DFT results

Calculations on Ni3Co2 [C2/c, monoclinic] with HSEsol yield a net magnetic moment μ of 1.25 Bohr magnetons per atom.